Computed values

compound; symmetry; case; method; remark; ionization potential (IP) [eV]
β-silicon nitride; -; (0001) face, 7.3 Å slab; RPBE; -; 5.64
ordered Cd0.8Hg0.2Te; I-4, tetragonal; (1 0 0) face, 5.1 Å slab; PBE0@PBE; -; 6.19
ordered In0.5Ga0.5Se; R3m, rhombohedral; sheet, 2-layer stack; PBE+D3(BJ); doubtful; 5.37
Ga3PAsSb; Cm, monoclinic; (0 1 0) face, 6.2 Å slab; PBE0@PBE; -; 5.69